Computed values

## Br⁻ + WBr⁺ ion-pair channel of gas-phase WBr2 under electron impact
ωB97M-V//ωB97X-D3(BJ) results
remark: not checked against measurements
thermochemical threshold Eth(0 K): 8.42 eV

## clean amorphous Al2O3, surface Al atom (bonded to 3 O, and to Cl of the adsorbate; 0.2 Å below the adsorbate-free surface's top heavy atom) beside reacted TiCl4 (split into Cl3Ti (on Al and O) and Cl (on Al)), adsorbed at an areal density of 0.90/nm²
HSE06 ΔSCF on r2SCAN+rVV10 geometries results
remark: its lab check passed, but had no case like this; one small patch, and a learned potential made the glass; other products may be lower
EB(Al 2p3/2) − EB(substrate Al 2p3/2): 0.47 eV